When VTaS₄ [Pnc2, orthorhombic] is calculated with MACE-MPA-0 (machine-learned potential), the energy relative to the P2/c order is 7.345 meV/atom.

We ran optB88-vdW on SrIrRhO₆ [P3̄1m, trigonal] and found that its density of states within about 0.4 eV of the Fermi level is 0.742 states/eV per atom, its spin polarisation near the Fermi level is 3.28 % and its largest spin moment on one atom is 0.448 μB.

When Cr₂Pd₃Pt₅ [Pm, monoclinic] (spins ferromagnetic) is calculated with OFR2, the formation energy is -0.13 eV/atom.

We ran HSE06+D3(BJ) on ScAsSeTe₂ [R3̄m, rhombohedral] (on the lattice of ScSbSeTe2) and found that its calculated band gap is 0.68 eV.